First-principles data

Compound, Space group, Case, Functional, Remark, Result
trigonal Cd₂Mg₄S₃Se₃, P3m1, -, HSE, -, theoretical smallest direct gap 2.491 eV
monoclinic Sr₄RuN₄, C2/c, -, r²SCAN, -, energy of formation -0.57 eV per atom
tetragonal Cd₄ZnSeTe₄, I4̄m2, -2.25% (001) biaxial strain, Stillinger-Weber (force field), -, lowest optical phonon at the zone centre (negative if imaginary) 40.62 cm⁻¹
hexagonal ordered MgTe₀.₂₅Se₀.₇₅, P6₃mc, -, PBE0, doubtful: it includes the strain energy of another functional's geometry, energy of mixing from MgTe and MgSe in the P63mc structure 10.65 meV/atom